DFT results

crystal; system; theory; formed C-As bond length in the final state (FS) [Å]; formed Cl-Ga bond length in the final state (FS) [Å]
clean (2×2)-reconstructed GaAs(111)A surface; "reaction CCl4(g) → CCl3* + Cl* (dissociative adsorption; CCl3 goes to the As atom and Cl to the Ga atom) at two bonded surface atoms (bare Ga and bare As), A = 1.66 nm² per surface cell"; r2SCAN+rVV10; 2.13; 2.21